First-principles data

Crystal & System & Functional & Remark & Result \\
\hline
Mg-doped polar orthorhombic HfO2 (Pca2₁) with Mg on 3.12% of cation sites and charge-compensating vacancies on 1.56% of O sites & (001) film, biaxial strain ε = +2%, one Hf31MgO63 quasirandom cell, lowest-lying unconstrained +P to −P path found, 32 f.u. & DFT-PBEsol & not checked against measurements; the path passes a structure below both polar states; its saddle is one of uniform reversal & ferroelectric switching barrier 16.1 meV per formula unit \\
wurtzite GaN with 12.5% Zn and 12.5% Ge on the cation sublattice & σ = 0, Ga36Zn6Ge6N48 SQS (one configuration), lowest path found for P reversal of 48 f.u., no constraint on the path & r2SCAN+rVV10 & not checked against measurements & ferroelectric switching barrier 110.7 meV per formula unit \\
polar orthorhombic (Pca21) ZrO2 with Y on 6.25% of the cation sites and H on 3.12% of the anion sites & stress-free, one quasi-random Zr30Y2O62H2 cell, uniform polarization reversal through the tetragonal structure & DFT (LDA) & not checked against measurements & ferroelectric switching barrier 37.5 meV per formula unit; end-point energy difference of the switching path (final minus initial) at fixed dopant arrangement 16.8 meV per formula unit; half the switched polarization along c 51.7 μC cm⁻² \\
wurtzite AlN with Li on 8.33% of the cation sites and V on 8.33% of the cation sites & stress-free, one quasi-random Al40Li4V4N48 cell, uniform polarization reversal through the layered hexagonal structure & DFT (r2SCAN) & not checked against measurements; a structure has almost no gap, so the k-mesh may be too coarse & ferroelectric switching barrier 92.4 meV per formula unit; end-point energy difference of the switching path (final minus initial) at fixed dopant arrangement -7.1 meV per formula unit \\
wurtzite GaN with Zn on 8.33% of the cation sites and Si on 8.33% of the cation sites & (0001) film at 0% biaxial strain, one quasi-random Ga40Zn4Si4N48 cell, lowest unconstrained path found for polarization reversal in 48 formula units & DFT (r2SCAN) & not checked against measurements & ferroelectric switching barrier 102.8 meV per formula unit \\
Ga-doped polar orthorhombic ZrO2 (Pca2₁) with Ga on 12.5% of cation sites and charge-compensating vacancies on 3.12% of O sites & (111) film, biaxial strain ε = +2%, one Zr28Ga4O62 quasirandom cell, lowest-lying unconstrained +P to −P path found, 32 f.u. & DFT (r2SCAN) & not checked against measurements; the polar phase is strongly distorted & ferroelectric switching barrier 65.5 meV per formula unit \\
Ti-doped polar orthorhombic Hf0.75Zr0.25O2 (Pca2₁) with Ti on 3.12% of cation sites & zero stress, one Hf23Zr8TiO64 SQS supercell, coherent switching, oxygen moving across the cation planes, Pbcm pathway & r2SCAN+rVV10 & not checked against measurements & ferroelectric switching barrier 149.9 meV per formula unit; end-point energy difference of the switching path (final minus initial) at fixed dopant arrangement -0.4 meV per formula unit; half the switched polarization along c 68.1 μC cm⁻² \\
Ge-doped wurtzite ZnO with Ge on 2.08% of cation sites and charge-compensating vacancies on 2.08% of cation sites & 0 GPa, one Zn46GeO48 quasirandom supercell, spatially uniform +P to −P switching through P6_3/mmc & DFT-PBEsol & not checked against measurements & ferroelectric switching barrier 105.2 meV per formula unit; end-point energy difference of the switching path (final minus initial) at fixed dopant arrangement 0.0 meV per formula unit; half the switched polarization along c 85.2 μC cm⁻² \\
wurtzite AlN with Y on 8.33% of the cation sites & (0001) film at -2% biaxial strain, one quasi-random Al44Y4N48 cell, lowest unconstrained path found for polarization reversal in 48 formula units & r2SCAN+rVV10 & not checked against measurements & ferroelectric switching barrier 73.2 meV per formula unit \\
Ti-doped polar orthorhombic ZrO2 (Pca2₁) with Ti on 12.5% of cation sites & (111) epitaxial film, biaxial strain of 0%, alloy modelled by one Zr28Ti4O64 SQS, spatially uniform switching by oxygen transit through the metal planes, via Pbcm & DFT-PBEsol & not checked against measurements & ferroelectric switching barrier 107.1 meV per formula unit; end-point energy difference of the switching path (final minus initial) at fixed dopant arrangement 0.0 meV per formula unit; half the switched polarization along c 69.6 μC cm⁻² \\
wurtzite AlN with 16.7% Ca and 16.7% Si on the cation sublattice & (0001) film, biaxial strain ε = -3%, one Al32Ca8Si8N48 quasirandom cell, lowest-lying unconstrained +P to −P path found, 48 f.u. & r2SCAN+rVV10 & not checked against measurements & ferroelectric switching barrier 70.8 meV per formula unit \\
ZrO2:(Zn,Mo) in the polar Pca2₁ phase, on 6.25% and 6.25% of cation sites respectively & stress-free, one SQS (Zr28Zn2Mo2O64), homogeneous switching, polar layers become spacers and spacers become polar & DFT-PBEsol & not checked against measurements & ferroelectric switching barrier 27.8 meV per formula unit; end-point energy difference of the switching path (final minus initial) at fixed dopant arrangement 12.1 meV per formula unit; half the switched polarization along c 47.3 μC cm⁻² \\
wurtzite AlN with Be on 8.33% of the cation sites and Ge on 8.33% of the cation sites & stress-free, one quasi-random Al40Be4Ge4N48 cell, lowest unconstrained path found for polarization reversal in 48 formula units & HSE06 on r2SCAN+rVV10 geometries & not checked against measurements & ferroelectric switching barrier 81.7 meV per formula unit \\
polar orthorhombic (Pca21) Hf0.5Zr0.5O2 with Gd on 6.25% of the cation sites and compensating vacancies on 1.56% of the O sites & (001) film at +2% biaxial strain, one quasi-random Hf15Zr15Gd2O63 cell, uniform polarization reversal with the polar and spacer layers swapping roles & r2SCAN+rVV10 & not checked against measurements; the path passes a structure below both polar states; probably an upper bound & ferroelectric switching barrier 19.7 meV per formula unit \\
polar orthorhombic (Pca21) Hf0.5Zr0.5O2 with Ba on 3.12% of the cation sites and Ta on 6.25% of the cation sites & stress-free, one quasi-random Zr15Hf14Ta2BaO64 cell, uniform polarization reversal with the polar and spacer layers swapping roles & DFT (LDA) & not checked against measurements & ferroelectric switching barrier 54.3 meV per formula unit; end-point energy difference of the switching path (final minus initial) at fixed dopant arrangement 0.8 meV per formula unit; half the switched polarization along c 56.8 μC cm⁻² \\
polar orthorhombic (Pca21) ZrO2 with In on 6.25% of the cation sites and compensating vacancies on 1.56% of the O sites & (111) film at 0% biaxial strain, one quasi-random Zr30In2O63 cell, uniform polarization reversal with the polar and spacer layers swapping roles & DFT (LDA) & not checked against measurements & ferroelectric switching barrier 33.3 meV per formula unit; end-point energy difference of the switching path (final minus initial) at fixed dopant arrangement 11.8 meV per formula unit; half the switched polarization along c 52.0 μC cm⁻² \\